[r2SCAN with HSE06 band edges] ordered In1.5Ga0.5O3 (No. 206), antisite indium on the gallium sublattice, growth conditions giving the lowest defect formation energy (remark: Its formation energy is below zero at every Fermi level, so either the crystal takes up this defect in bulk, or a competing phase that would limit it isn't listed): energy of defect formation with the Fermi level at the gap centre = -0.27 eV
[r2SCAN+rVV10 with HSE06 band edges] Cs2Te2 (No. 55), iodine substitutional on tellurium, growth conditions giving the lowest defect formation energy: energy of defect formation with the Fermi level at the gap centre = 0.94 eV
[r2SCAN with HSE06 band edges] Mg2GaPN4 (No. 31), dysprosium substitutional on magnesium, growth conditions giving the lowest defect formation energy (remark: further charges may be stable): energy of defect formation with the Fermi level at the gap centre = 1.31 eV
[r2SCAN+rVV10 with HSE06 band edges] YMgAlSe4 (No. 74), antisite magnesium on the yttrium sublattice, growth conditions giving the lowest defect formation energy (remark: further charges may be stable): energy of defect formation with the Fermi level at the gap centre = 0.52 eV
[r2SCAN with HSE06 band edges] KY3F10 (No. 225), oxygen substitutional on fluorine, Wyckoff position 32f (0.39, 0.39, 0.39), at the chemical potential limit most favorable to the defect: energy of defect formation with the Fermi level at the gap centre = 0.86 eV
[r2SCAN with HSE06 band edges] 2H-CuAlO2, chlorine substitutional on oxygen, growth conditions giving the lowest defect formation energy (remark: further charges may be stable): energy of defect formation with the Fermi level at the gap centre = 4.51 eV
[r2SCAN with HSE06 band edges] Ba2In2O5 (Ima2), Cr on In's site, site 4b at 0.25 0.56 0.03, in the growth that favours it most (remark: further charges may be stable): energy of defect formation with the Fermi level at the gap centre = -0.68 eV
[r2SCAN with HSE06 band edges] CrVO4-type InPO4, chlorine substitutional on oxygen, Wyckoff position 8f (0, 0.25, 0.06), at the chemical potential limit most favorable to the defect: energy of defect formation with the Fermi level at the gap centre = 1.26 eV
[r2SCAN+rVV10 with HSE06 band edges] LiAlTe2 (I-42d), Li vacancy, in the growth that favours it most (remark: further charges may be stable): energy of defect formation with the Fermi level at the gap centre = -0.06 eV
[r2SCAN+rVV10 with HSE06 band edges] BiInTeS2 (No. 11), fluorine substitutional on tellurium, growth conditions giving the lowest defect formation energy: energy of defect formation with the Fermi level at the gap centre = 0.33 eV
[r2SCAN with HSE06 band edges] SrZn2As2 (No. 164), lithium substitutional on strontium, growth conditions giving the lowest defect formation energy: energy of defect formation with the Fermi level at the gap centre = -0.11 eV
[r2SCAN with HSE06 band edges] Y3CuO6 (No. 2), hydrogen interstitial, chemical potentials set by the host's decomposition products: energy of defect formation with the Fermi level at the gap centre = 0.45 eV
[r2SCAN with HSE06 band edges] KBi2CuS4 (No. 36), barium substitutional on potassium, growth conditions giving the lowest defect formation energy: energy of defect formation with the Fermi level at the gap centre = -0.06 eV
[r2SCAN+rVV10 with HSE06 band edges] AgInSeS (No. 9), antisite indium on the silver sublattice, growth conditions giving the lowest defect formation energy (remark: further charges may be stable): energy of defect formation with the Fermi level at the gap centre = 0.65 eV
[r2SCAN with HSE06 band edges] CaMgB14 (No. 74), boron vacancy, Wyckoff site 8h, x = 0, y = 0.14, z = 0.38, growth conditions giving the lowest defect formation energy: energy of defect formation with the Fermi level at the gap centre = 3.76 eV
[r2SCAN with HSE06 band edges] Hf3N4 (No. 12), nitrogen interstitial, growth conditions giving the lowest defect formation energy (remark: further charges may be stable): energy of defect formation with the Fermi level at the gap centre = 3.46 eV